Q: What does GGA-PBEsol give for tetragonal HfNiGe₂ in #129?
A: The length of lattice vector a is 3.782 angstrom, the c lattice constant is 8.660 angstrom, the density ρ is 10.25 g/cc, the average nearest-neighbour interatomic distance is 2.550 angstrom and the minimum nearest-neighbour distance is 2.374 angstrom.

Q: What does HISS give for hexagonal Pt₂B in #194?
A: The average DOS within approximately ±0.4 eV of the Fermi level is 0.375 states/eV per atom.

Q: What does PET-OMat-S (machine-learned potential) give for a neutral Ge vacancy defect (site 1 of 3) in monoclinic Ge₅Se₆ in #12 (supercell size: 33 atoms, chemical potential limit: Ge-rich)?
A: The ΔE_f is 1.3 eV.

Q: What does GGA-PBEsol give for the trigonal MgYPt₂Si₂(112̄0) surface in #164 (8.4 Å thick)?
A: The γ_surf is 1.6 J m-2.